First-principles data

Compound; Space group; System; Functional; Remark; Formation energy [eV atom⁻¹]; measured
Ga2InAlSb4; P222; superlattice period 1 + 1; AM05; doubtful: it includes the strain energy of another functional's geometry; 0.03; -
Nb2CaBaO6; Amm2; -; MACE-MPA-0 (machine-learned potential); -; -2.87; -
SnGe3Te2Se2; Pm; -; SCAN; doubtful: it includes the strain energy of another functional's geometry; -0.09; -
Al2Ga2Se3S3; P1; superlattice period 2 + 2; PET-OMat-S (machine-learned potential); -; -0.78; -
NiPdSi2; Pmmn; -; PBEsol; -; -0.53; -
Zr4CN3; C2/m; -; PBEsol; -; -1.74; -
CaCl2; Fm-3m; -; PBEsol; -; -2.42; CaCl2 (Pnnm): formation enthalpy = -795.8 kJ/mol
Li2AgSb; F-43m; -; revTPSS; doubtful: it includes the strain energy of another functional's geometry; -0.45; -